First-principles data

* C54 titanium digermanide [Fddd], (001) face, t_film = 11.0 Å: DFT-LDA density of electronic states g(E) within roughly 0.2 eV on either side of the Fermi level 0.774 states/eV per atom
* SnSi2Ge3 [Imm2], (010) face, hydrogen-terminated film, 6.1 Å thick: DFT (PBE) electron affinity (EA) 3.2 eV
* Sc5InN6 [P-3m1], neutral In-on-Sc antisite (site 3 of 3), 36-atom cell, from the pure elements: r2SCAN meta-GGA ΔE_f 4.8 eV
* zinc-blende boron nitride, (110) face, t_film = 11.5 Å: r2SCAN meta-GGA electron affinity (EA) 3.9 eV; vs experimental value: BN (cubic, F-43m): electron affinity -0.3 eV
* Al4As2PSb [Pm]: DFT (PBEsol) hole conductivity effective mass (directional harmonic mean) 0.240 m_0, excess enthalpy over a mechanical mixture of Amm2 Al4As3Sb and Amm2 Al4P3Sb 2.361 meV atom⁻¹
* Si3CGe2 [P3m1], neutral missing germanium atom (V_Ge) (site 2 of 2), 24-site supercell, all Δμ = 0 relative to the elemental phases: SevenNet-l3i5 (machine-learned potential) ΔE_f 0.9 eV
* zinc-blende gallium nitride, (110) face, t_film = 7.9 Å: DFT-LDA mean distance to the closest neighbouring atom 1.884 Å, film thickness (nucleus to nucleus) 6.354 Å, smallest interatomic separation 1.826 Å
* TiMoN2 [P3m1]: r2SCAN meta-GGA (remark: doubtful: the average over energy may be far from the value at the Fermi level itself, and can even change the other way) density of electronic states g(E) within roughly 0.4 eV on either side of the Fermi level 0.413 states/eV per atom
* AlIn2P2As [Cm]: DFT (PBE) atomic volume 26 A^3/atom
* NiSiAs [F-43m], (110) surface, 7.9 Å film: r2SCAN meta-GGA (remark: doubtful) density of electronic states g(E) within roughly 0.2 eV on either side of the Fermi level 0.330 states/eV per atom
* SnSi5C6 [P3m1]: HSE03 calculated widest gap in the density of states around E_F 1.314 eV, calculated HOMO-LUMO gap 1.314 eV
* NaCu4Sb2 [R-3m], (11-20) face, t_film = 8.6 Å: r2SCAN meta-GGA density of electronic states g(E) within roughly 0.2 eV on either side of the Fermi level 0.406 states/eV per atom
* TlGaSeTe [Fmmm]: DFT (PBE) atomic volume 30 A^3/atom
* InGaZnO4 [R3m], Cd substituting for Ga, 1 in 4: DFT (PBEsol) substitutional energy 3.9 eV
* ZrTiS2Se2 [P-3m1], neutral missing zirconium atom (V_Zr), calculated in a cell of 24 atoms: r2SCAN+rVV10 density of electronic states g(E) within roughly 0.4 eV on either side of the Fermi level 0.461 states/eV per atom
* Ca3La3Cd2 [R-3m]: DFT (PBEsol) density of electronic states g(E) within roughly 0.4 eV on either side of the Fermi level 1.332 states/eV per atom, Hill shear modulus 10.46 GPa, E_Hill 28.11 GPa, C11 49.65 GPa, C12 24.57 GPa, C13 17.97 GPa
* LaCoCuSi2 [I-4m2], Zn substituting for Co, 1 in 5: DFT (PBEsol) density of electronic states g(E) within roughly 0.4 eV on either side of the Fermi level 0.612 states/eV per atom, spin polarisation of the electronic states near the Fermi level -15.60 %, total magnetization of the cell 1.964 μ_B, largest local spin magnetic moment μ_spin 0.434 μ_B
* roquesite (copper indium sulfide), (110) face, t_film = 5.8 Å: DFT-LDA (remark: doubtful: it includes the strain energy of another functional's geometry) surface energy γ 0.7 J/m2
* Mg2ZnO3 [C2/m], (001) face, t_film = 5.7 Å: DFT (PBEsol) surface energy γ 1.4 J/m2
* ScAlN2 [R3m], neutral Al vacancy, 28-atom cell, from the pure elements: SCAN (remark: doubtful: it includes the strain energy of another functional's geometry) ΔE_f 8.3 eV
* GaAl7 [R-3m], (11-20) surface, 6.9 Å film: DFT-LDA (remark: doubtful) N(E_F) 0.292 states/eV per atom
* GeSi2N4 [P21/m], neutral germanium-on-silicon antisite defect (Ge_Si) (site 1 of 2), 28-site supercell, all Δμ = 0 relative to the elemental phases: DFT (PBE) (remark: doubtful: it includes the strain energy of another functional's geometry) ΔE_f 2.6 eV
* ScAgP2S6 [P-31c], hafnium-for-scandium substitution (Hf_Sc), 1 out of 4: MACE-MPA-0+D3(BJ) (machine-learned potential) substitutional energy 0.7 eV
* Be2Co4GaGe [R-3m], (11-20) surface, 7.7 Å film: DFT (PBEsol) calculated band-gap energy 0.0 eV
* TiRu2GeO8 [Immm]: DFT (PBE) density of electronic states g(E) within roughly 0.4 eV on either side of the Fermi level 0.496 states/eV per atom, spin polarisation of the electronic states near the Fermi level -3.60 %, largest local spin magnetic moment μ_spin 0.738 μ_B, excess enthalpy over a mechanical mixture of Immm TiRu3O8 and Immm TiGe3O8 60.96 meV atom⁻¹
* Pt3S2Se4 [C2/m]: DFT (PBEsol) smallest interatomic separation 2.394 Å
* InSbSeTe2 [R3m], sheet, 1 layer: PET-OMAD-S+D3(BJ) (machine-learned potential) E_f -0.1 eV per atom
* BiSbSe2Te [R3m], two-dimensional (2D) nanosheet, 1-layer: HSE06@PBE IP 5.9 eV
* Fe4Ni [I4/mmm]: DFT (PBEsol) density of electronic states g(E) within roughly 0.2 eV on either side of the Fermi level 0.961 states/eV per atom, spin polarisation of the electronic states near the Fermi level -60.82 %, largest local spin magnetic moment μ_spin 2.764 μ_B
* MoIr3 [Pm-3m], (111) face, t_film = 4.4 Å: DFT (PBE) E_vac − E_F 5.3 eV
* GeSi5 [P3m1], (11-20) face, hydrogen-terminated film, 7.7 Å thick: DFT (PBE) IP 4.7 eV
* LiLa5Si4 [Amm2]: DFT (PBE) E_f -0.5 eV per atom